formula & symmetry & system & method & mean distance to the nearest neighbour [Å] & distance between the film's outermost nuclei [Å] & shortest distance between two atoms [Å] \\
\hline
LaIn3 & Pm-3m & (111) surface, 8.1 Å film & GGA-PBEsol & 3.202 & 5.386 & 3.121 \\
CrVO4 & I41md & (110) surface, 4.6 Å film & GGA-PBE & 1.773 & 4.148 & 1.718 \\